Si₀.₅Ge₀.₅(100), with OH on each dimer's Si and H on its Ge, on alternate sides of the row, band of the O-H stretch of OH bonded to Si (2 modes per cell) at the reacting site before the step O-H* + Hf(NMe2)4 → O-Hf(NMe2)3* + HNMe2, lateral cell size 1.2 nm²
functional: rev-vdW-DF2
remark: not checked against measurements; one random arrangement of the alloy
infrared band strength per cell for out-of-plane polarisation: 28 km/mol

SiH₃CH₃ on Si-terminated NbSi₂(101̄2) with 16.3 F atoms per nm² preadsorbed, simulation cell of 1.53 nm² in the surface plane
functional: optB88-vdW//rev-vdW-DF2
remark: the same calculation in rev-vdW-DF2 missed its lab check on clean surfaces; the surface itself rearranges; it may split as it lands; the layer has a lower arrangement that the search missed; may include a further rebuilding of the surface
E_ads (negative if bound): -0.41 eV

bare (111)-oriented Ir, band of the bend of IrH bonded to 9 Ir (the lower in wavenumber of 2 such; one mode per cell) at the reacting site after the step Pt(MeCp)Me3 → C9H15Pt* + H* (Pt(MeCp)Me3 dissociates at a C-H bond of the ring's methyl), lateral cell size 1.0 nm²
functional: rev-vdW-DF2
remark: not checked against measurements; the product may have lower forms
infrared band strength per cell for out-of-plane polarisation: 0.0 km/mol

hydroxyl-terminated α-Al₂O₃(0001) (15.3 μ-OH/nm²), band of the C-H stretch of CH2 bonded to two C (the higher in wavenumber of 2 such; one mode per cell) at the reacting site after the step Ru(chd)(CO)3 → Ru(chd)(CO)2* + CO (chd = 1,3-cyclohexadiene), lateral cell size 1.4 nm²
functional: DFT-PBEsol
remark: the product may have lower forms
d_avg of the bonds involved in the stretching mode: 1.104 Å

parallel bilayer of CdI₂-type ZnBr₂ on ZrSe₂ in AbC AbC stacking, sites labeled bottom to top, uppercase for anions and lowercase for cations, strained to the same lattice parameter
functional: DFT (LDA)
remark: not checked against measurements
vacuum-aligned VBM (upper-side vacuum): -5.459 eV
CBM vs. vacuum (top surface): -5.306 eV

Ni-site Sn at the (011) twin boundary in NiSi (MnP structure type), replacing the least crowded nickel atom, one solute atom for every 0.66 nm²
functional: DFT-r2SCAN
remark: not checked against measurements
segregation energy E_seg (zero: solute substituting in bulk NiSi, negative: bound): -0.93 eV

first intermediate in the aqueous cleavage of the Zn-O bond of Zn(OH)(H2O)2-OGa(OH)2(H2O) (a cluster model of an oxide of In, Ga, Zn or Sn, such as IGZO or ITO) by HF2⁻, 3 further explicit waters, etchant at 1 mol/L, a path on which the metal first binds the new group; at this point: with the bond whole and a new group other than water on the metal
functional: B3LYP-D4/C-PCM
angle θ between the newly formed bond and the bond to the leaving group (LG): 174 degrees

near-interfacial oxygen vacancy in the Al₂O₃/Al₀.₂₅Ga₀.₇₅N(0001) system, 1.7 Å into the amorphous Al2O3 from interface 2, the N face, (000-1), of Al0.25Ga0.75N against Al2O3, total charge +1, reaction: H in the O vacancy → the vacancy + H on a nearby anion
functional: HISS
remark: one path at one site in one model; the products have a lower arrangement; not checked against measurements
reaction energy (negative = exothermic): 2.68 eV

SiCl4 adsorbed on Co/Si-terminated CoSi(100) precovered with 6.8 Cl per nm², 1.17 nm² cell
functional: rev-vdW-DF2
maximum Cl-Si bond length within the adsorbate: 2.04 Å

RhCp adsorbed on Si-terminated MnP-type RhSi(011) (axes b < a < c) precovered with 15.2 Si per nm², simulation cell of 1.58 nm² in the surface plane
functional: rev-vdW-DF2
remark: this method missed its lab check on clean surfaces
energy of formation from Rh(s), CH₄(g) and H₂(g): 4.32 eV
ΔE_ads relative to the clean surface (positive = weaker adsorption): -0.13 eV

ZrSiO4 (I41/amd), P on Si's site next to interstitial H, charge -2, C1 symmetry, local vibrational mode: the 2nd highest of 2, a bend or wag of H across its bond to P
functional: HSE06 at r2SCAN's lattice
remark: the structure may be metastable in r2SCAN
harmonic vibrational wavenumber: 1523 1/cm

Ru2Al3 (I4/mmm), La on Al's site, the lowest of the inequivalent sites, rich limits set by the pure elements or spontaneous vacancies, ignoring other compounds
functional: optB86b-vdW on r2SCAN geometries
remark: not checked against measurements
dissolution energy of La from bulk La (Ru-rich): 1.86 eV
dissolution energy of La from bulk La (Al-rich): 2.97 eV

a single Sn adatom on Fe(100)
functional: r2SCAN+rVV10
remark: this method missed its lab check on barriers
lowest hopping diffusion barrier: 0.962 eV
E_a for exchange with a surface atom: 1.084 eV

a single Hf adatom on Rh(110)
functional: DFT-PBEsol
closest Rh separation at the diffusion saddle point (lowest-barrier hop): 2.38 Å
elevation above the unadsorbed surface's outermost atom at the activated state of the easiest hop: 1.14 Å
net Bader charge at the saddle point of the lowest-energy hopping path: 1.29 e
magnitude of the adatom's Hirshfeld magnetic moment (spin only) at the easiest hop's transition state: 0.00 μB

zinc-blende gallium(III) arsenide, C_As-Ga_As, lowest formation energy configuration for each q
functional: HSEsol
remark: the spin is unsure
relaxation volume ΔV_rel of the +1 charge state, Fermi energy at the valence band edge: -15.7 Å3
defect relaxation volume in charge state +1 at E_F = E_CBM: 1.9 Å3
minimum dE_f/dε over defect orientations for biaxial tensile strain in the (001) plane, q = +1, E_F at the VBM: 51 meV/%
(dE_f/dε_∥)_max over orientations, (001) biaxial strain, tension positive, q = +1, E_F = E_VBM: 102 meV/%
rate of change of the formation energy with uniaxial-stress tensile strain along [110], q = +1, Fermi energy at the valence band edge, lowest value over orientations: -24 meV/%
formation energy change per unit tensile strain under [110] uniaxial stress, highest value over orientations, q = +1, E_F at the valence band maximum: 74 meV/%

Lu-doped monoclinic HfO₂ (P21/c) with Lu on 6.25% of cation sites and charge-compensating vacancies on 1.56% of O sites, epitaxially strained to the (111) plane of the polar phase at -2% biaxial strain, in its own lowest-energy orientation, single Hf₃₀Lu₂O₆₃ SQS
functional: r2SCAN+rVV10
remark: the monoclinic phase is strongly distorted
Z*(Lu), mean: 3.86 e
Z*(Hf), mean: 5.13 e
Z*(O), mean: -2.57 e

NiF₂ (110), reaction Ni(NMe2)2* → Ni vacancy + Ni(NMe2)2(g) at a top Ni atom (originally bonded to 5 F), lateral cell area of 1.20 nm²
functional: rev-vdW-DF2//r2SCAN+rVV10
remark: not checked against measurements; its electronic state is in doubt
energy to desorb the etch product: 2.16 eV

amorphous gallium-zinc oxide (5:1 Ga:Zn), O atom (neighbours Ga at 1.88 Å (which has 5 O), Ga at 1.90 Å (4 O), Ga at 1.98 Å (6 O), Zn at 2.48 Å (4 O); 2.59 Å from the defect) at interstitial H (charge -1; as H on metal; nearest metals Zn at 1.7 Å, Ga at 1.7 Å, Zn at 2.5 Å, Ga at 2.9 Å and Ga at 3.1 Å)
functional: LAK ΔSCF on r2SCAN geometries
remark: not checked against measurements; a learned potential made the glass; usually not the lowest form at this charge; without the cell's charged background, about 0.2 eV higher per unit of positive charge
O 1s XPS binding energy shift vs. the mean over O atoms in the defect-free film: -1.11 eV

amorphous In-Zn oxide (In:Zn = 5:1), In atom (with a share of the trapped electrons; neighbours O at 2.12, 2.14, 2.17 and 2.19 Å; nearest metal In at 3.05 Å; 2.12 Å from the defect) at an O vacancy (charge 0; the missing O was bonded to 2 In and 1 Zn; nearest metals In at 1.2 Å, In at 2.1 Å, Zn at 2.2 Å, Zn at 3.1 Å and In at 3.4 Å)
functional: DFT-r2SCAN
remark: such values missed their lab check, which had only other elements; a learned potential made the glass
¹¹⁵In quadrupolar coupling constant C_Q: -185 MHz
quadrupolar asymmetry parameter η_Q: 0.60

wurtzite aluminium nitride, Mo_Al, charge +1, spin 1, about C3v symmetry, nucleus: Mo with 4 N at 1.96 to 2.06 Å, part of the defect and with the most spin
functional: DFT-HSE06
integrated spin magnetization in the atom's Voronoi volume: 1.565 electrons
site-projected net spin of s character (PAW sphere): 0.007 electrons
PAW-sphere p spin population of the atom: -0.006 electrons
atomic d spin population ρ_d (PAW sphere): 1.395 electrons

rhombohedral IGZO (R3m, #160), La_Ga, ordered crystal model, 1E20/cm3 uncharged defects, 300 K, relaxation-time approx.
functional: PBEsol (partly with r2SCAN force constants) + T-matrix and Boltzmann transport
remark: the same calculation in r2SCAN missed its lab check; the real, disordered material conducts heat much less well
phonon mean free path Λ corresponding to a normalized cumulative thermal conductivity of 50%: 210 nm

amorphous Ga2O3, Ga atom (bonded to 5 O at 1.82 to 2.18 Å), defect-free, quenched sample 7
functional: r2SCAN with semicore states
remark: such values missed their lab check; a learned potential made the glass
C_Q(⁷¹Ga): -22.5 MHz

In-Ga-Zn oxide (amorphous, 2:3:1 metal atomic ratio), Ga atom (bonded to 4 O; 3.07 Å from the defect) at an O vacancy with one H 2.0 Å away (charge -1; as H on metal; the missing O was bonded to 1 In and 2 Ga; the metals nearest to the vacant site are In at 1.5 Å, Ga at 2.0 Å, Ga at 2.6 Å, Zn at 3.3 Å and Ga at 3.4 Å)
functional: DFT-r2SCAN
remark: such values missed their lab check; a learned potential made the glass; it may ionize in a larger cell; metals trap two of the electrons, and in HSE06 such forms are almost never as stable as charge +1
C_Q(⁷¹Ga): -20.5 MHz
quadrupolar asymmetry parameter η_Q: 0.89

cubic elemental silver (Fm3̄m, #225), [211] tensile deformation with full transverse and shear relaxation
functional: DFT-r2SCAN
remark: past the first instability in r2SCAN
strain energy at 10% tensile strain: 34.9 meV/atom
strain energy at 12.5% tensile strain: 50.3 meV/atom
strain energy at 15% tensile strain: 66.7 meV/atom
strain energy at 17.5% tensile strain: 83.2 meV/atom
strain energy at 20% tensile strain: 99.4 meV/atom